First-principles data

Al3In3P2As3Sb (space group Pmm2)
functional: LAK
effective mass of electrons: 0.15 m_0

Y₂BiSbO₆ (space group No. 146)
functional: DFT-r2SCAN
effective mass of electrons: 0.66 m_0

sodium cobalt nickel oxide (NaCoNi₂O₆) (space group No. 12)
functional: DFT-PBEsol
effective mass of electrons: 2.49 m_0

Sn₂SiTeSe₂S (space group No. 8)
functional: HLE17
effective mass of electrons: 0.67 m_0